First-principles data

TASK on r2SCAN+rVV10 geometries gives 2H-WSe2 (P63/mmc) with 6.25% of the Se atoms replaced by N (2.0×10²¹ cm⁻³) (bulk layered compound, periodic impurities in the neutral charge state, lattice vectors from r2SCAN+rVV10 before doping, SOC off) (remark: not checked against measurements; its carriers are neither clearly free nor bound) an energy of the conduction valley at 0.25 of the way from K to H relative to the band edge (undoped host) of 0.097 eV, a change on doping in the energy of the conduction valley at 0.25 of the way from K to H relative to the band edge of -0.301 eV and a depth of the valence valley at K below the valence band edge (undoped host) of 0.222 eV.
r2SCAN+rVV10 gives Si(OEt)4 adsorbed on bare monoclinic HfO2(-111) (coverage 0.76 per nm², intact) a deformation energy of the substrate of 0.61 eV, a deformation energy of the adsorbate of 2.75 eV, an adsorbate-surface interaction energy E_int at the adsorbed geometry of -6.72 eV and a non-local van der Waals contribution to the adsorption energy of -0.95 eV.
HSE06 on r2SCAN+rVV10 geometries predicts that 4-layer MoS2 with AbA CaC AbA BaB stacking (stacking written from the bottom layer up, anion sites capitalized) (remark: not checked against measurements) has a Γ-point valence band edge referenced to the upper vacuum level of -5.801 eV, a layer-resolved VBM weight (layer 1, numbered bottom to top) of 10 %, a layer-resolved VBM weight (layer 2, numbered bottom to top) of 37 %, a layer-resolved VBM weight (layer 3, numbered bottom to top) of 42 %, a layer-resolved VBM weight (layer 4, numbered bottom to top) of 11 % and a vacuum-aligned CBM at K (top-side vacuum reference) of -4.269 eV.
ωB97M-V/SMD//B3LYP-D4 predicts that Si–N bond rupture upon H3PO4 attack on the silicon nitride model compound Si(OH)3-NH2 in aqueous media (2 extra explicit H2O, [etchant] = 1 M, associative pathway) (remark: this method missed its lab check; ωB97M-V's Si-N barriers are far below those from measured etch rates) has a gas-phase electronic energy term in the Gibbs free energy barrier ΔG‡ at 25 °C of 62.7 kJ mol⁻¹, a contribution of implicit solvation to the free energy of activation at 25 °C of -22.7 kJ mol⁻¹, a contribution of the zero-point energy change to the free energy of activation at 25 °C of -9.6 kJ mol⁻¹, a thermal enthalpy term ΔH‡_therm of the Gibbs energy of activation at 25 °C of 0.9 kJ mol⁻¹ and a ΔG‡ − ΔH‡ at 25 °C (entropic term, −TΔS‡) of -2.1 kJ mol⁻¹.
r2SCAN with HSE06 band edges predicts that interstitial W in hexagonal La2O3 (space group P-3m1) (remark: a lower state may be missing; a further charge may be stable) has a q_max (stable charge states) of 6 e and a lowest stable defect charge state of 0.00 e.
rev-vdW-DF2 predicts that thiophene adsorbed on bare NiSi(010), in the setting Pnma, whose b is the shortest axis (intact molecule, surface coverage 0.89 nm^-2) (remark: may include a relaxation of the slab itself; the thin slab distorts; the surface is metastable, as it has a lower form) has a length of the shortest adsorbate-to-surface C-Si bond of 1.95 angstrom.
scalar-relativistic MP2 gives an isolated pair of neutral Cu and Ge atoms (lowest electronic state found, classical scattering by the repulsive part of the potential, by centre-of-mass energy) (remark: not checked against measurements) a momentum transfer cross-section σ_mt at a collision energy of 100 eV of 3.56 Å², a momentum transfer cross-section σ_mt at a collision energy of 300 eV of 2.30 Å² and a momentum transfer cross-section σ_mt at a collision energy of 1000 eV of 1.25 Å².
r2SCAN+rVV10 gives (La, Al) co-substituted perovskite SrTiO3 (1 La on Sr sites and 1 Al on Ti sites per 4 formula units) (lowest arrangement found, (111) film at -2% biaxial strain, space group P1, pseudocubic axes a ≤ b ≤ c) (remark: not checked against measurements; for one orientation of the dopants; omits the quantum motion that keeps real SrTiO3 non-polar; includes local shifts around the defects) an average polar displacement of Ti along a of 0.004 angstrom, a mean polar off-centring of titanium along the b axis of 0.003 angstrom and a mean Ti polar displacement ⟨u_c⟩ of 0.006 angstrom.
r²SCAN predicts that Sn on the Si site at the (011) twin boundary in C54 TiSi2 (most stable site, one solute atom per 1.13 nm², with a the shortest axis and c the longest) has a d_min(Sn-Si) at the Sn solute of 2.66 angstrom, a d_min(Sn-Ti) at the Sn solute of 2.67 angstrom, a QTAIM charge of the Sn solute of -0.35 e and a Voronoi atomic volume of segregated Sn of 15.9 Å3.
PBEsol predicts that interstitial O at the coincidence interface of Si-terminated CoSi2(111) with β-Si3N4(0001) (0.49 nm² of interface per solute atom, surface cell ratio 4:1, relative rotation 0°, residual Si3N4 strain -1.2% / -1.2%) (remark: not checked against measurements; an idealized interface, with no sites tried inside the Si3N4) has a most negative segregation energy from an interstitial site in bulk CoSi2 (negative if segregation is favoured) of -2.15 eV.
CCSD(T)//PBE0-D3(BJ) gives the gas-phase reaction GeMe3(SiMe3) → GeMe3 + SiMe3 a bond dissociation energy at 298 K (as an enthalpy) of 318.9 kJ mol⁻¹.
ωB97M-V//ωB97X-D3(BJ) predicts that the reaction AsH2(CF3)(g) + e⁻ → AsH2⁻(g) + CF3(g) (remark: not checked against measurements) has a thermodynamic threshold energy at 0 K of 1.57 eV.